crystal	symmetry	system	functional	remark	result	experiment
YGaAl2N4	P-42m	+1.8% shear strain between [110] and [001]	TPSS	-	directional harmonic mean hole mass ⟨1/mh*⟩⁻¹ 1.545 mₑ	-
ZrGeSi₂O₈	C2	-4.5% biaxial strain in the (100) plane, other dimensions held	DFT-PBEsol	doubtful	directional harmonic mean hole mass ⟨1/mh*⟩⁻¹ 3.105 mₑ	-
HfSnO₄	Cmmm	-0.8% biaxial strain in the (100) plane	DFT (LDA)	doubtful	directional harmonic mean hole mass ⟨1/mh*⟩⁻¹ 1.604 mₑ	-
CaPbSn₂O₆	P4/mmm	-	DFT (LDA)	doubtful	directional harmonic mean hole mass ⟨1/mh*⟩⁻¹ 1.657 mₑ	-
ZrGeO4	P-4m2	-	rSCAN	doubtful	directional harmonic mean hole mass ⟨1/mh*⟩⁻¹ 1.573 mₑ	-
CdHfBr6	R3	-	DFT (LDA)	-	directional harmonic mean hole mass ⟨1/mh*⟩⁻¹ 0.697 mₑ	-
Sb2O3	Fd-3m	+1% biaxial strain in the (001) plane, other dimensions held	DFT (LDA)	doubtful	directional harmonic mean hole mass ⟨1/mh*⟩⁻¹ 1.854 mₑ	-
ordered Sn₀.₂Si₀.₈C	R3m	-	GFN1-xTB (tight binding)	-	directional harmonic mean hole mass ⟨1/mh*⟩⁻¹ 1.187 mₑ	-
ordered Cd₀.₂₅Zn₀.₇₅O	Cm	P1 order with 46% unlike pairs	DFT-PBEsol	doubtful: the gap is so narrow that the bands may be inverted	directional harmonic mean hole mass ⟨1/mh*⟩⁻¹ 0.223 mₑ	-
TiO₂ (titania)	Pnma	+1.5% shear strain between [100] and [010]	DFT-r2SCAN	-	directional harmonic mean hole mass ⟨1/mh*⟩⁻¹ 2.880 mₑ; strain-induced change in total energy 0.385 meV per atom; shearing stress (τ) 0.370 GPa	unstrained TiO2 (anatase, I41/amd): hole mass = 0.8 m_e
ordered In₀.₇₅Al₀.₂₅P	P4̄3m	-2.4% biaxial strain in the (001) plane	DFT-r2SCAN	-	directional harmonic mean hole mass ⟨1/mh*⟩⁻¹ 0.272 mₑ; strain-induced change in total energy 9.477 meV per atom; avg. in-plane stress (+ = tension) -2.667 GPa	-
ordered Hf₀.₅Zr₀.₂₅Ti₀.₂₅O₂	P2	-0.8% uniaxial strain along [001]	DFT-PBEsol	doubtful	directional harmonic mean hole mass ⟨1/mh*⟩⁻¹ 2.690 mₑ	-
SnSe (tin monoselenide)	-	2D form, -1% biaxial strain in its plane	DFT-PBEsol	doubtful	directional harmonic mean hole mass ⟨1/mh*⟩⁻¹ 0.078 mₑ	-
ilmenite cadmium metastannate	R3̄	+4.5% biaxial strain in the (11-20) plane, other dimensions held	DFT-PBEsol	doubtful	directional harmonic mean hole mass ⟨1/mh*⟩⁻¹ 2.439 mₑ; strain-induced change in total energy 43.80 meV per atom	-
MgGeO2	P4/nmm	-	rev-vdW-DF2	doubtful	directional harmonic mean hole mass ⟨1/mh*⟩⁻¹ 1.366 mₑ	-
Ca₂AlVO₆	Fm3̄m	at 6 GPa	DFT-PBE	doubtful	directional harmonic mean hole mass ⟨1/mh*⟩⁻¹ 1.062 mₑ	-
In2Ga3Al3N8	Pm	-	DFT (LDA)	-	directional harmonic mean hole mass ⟨1/mh*⟩⁻¹ 0.610 mₑ	-
ordered MoS₁.₅Se₀.₅	P3m1	-1.5% biaxial strain in the (0001) plane	DFT-PBEsol	-	directional harmonic mean hole mass ⟨1/mh*⟩⁻¹ 0.892 mₑ	-
Ca₄PdO₆	R3̄c	-	LAK	doubtful	directional harmonic mean hole mass ⟨1/mh*⟩⁻¹ 2.105 mₑ	-
ordered Hf₀.₇₅Zr₀.₂₅O₂	I4̄2m	-	rVV10+U	doubtful	directional harmonic mean hole mass ⟨1/mh*⟩⁻¹ 1.292 mₑ	-
ordered LaAl₀.₅Ga₀.₅O₃	R3̄	-	DFT-PBEsol	doubtful	directional harmonic mean hole mass ⟨1/mh*⟩⁻¹ 1.606 mₑ	-
Tl₂RbBiI₆	Fm3̄m	-	DFT-PBEsol	doubtful	directional harmonic mean hole mass ⟨1/mh*⟩⁻¹ 1.389 mₑ	-
WTe2	-	sheet, +1.5% uniaxial strain along a shortest lattice vector	DFT-PBEsol	-	directional harmonic mean hole mass ⟨1/mh*⟩⁻¹ 0.409 mₑ; strain-induced change in total energy 2.149 meV per atom; 2D uniaxial stress σ (positive in tension) 1.319 N/m	-
Ca3O2Se	P-3m1	-	DFT-PBEsol	-	directional harmonic mean hole mass ⟨1/mh*⟩⁻¹ 0.516 mₑ; shear modulus (VRH average) 53.33 GPa; Young's modulus (Voigt–Reuss–Hill average) 131.9 GPa; elastic modulus C11 147.3 GPa; elastic modulus C12 54.10 GPa	-